Calculated properties

With MACE-MPA-0 (machine-learned potential), we obtain for Ge1 Pd2 Si1 (P4/mmm) (remark: doubtful: it relaxed to a cell whose proportions differ from the given one's by over 8%) an atomic volume of 15.6 A^3/atom.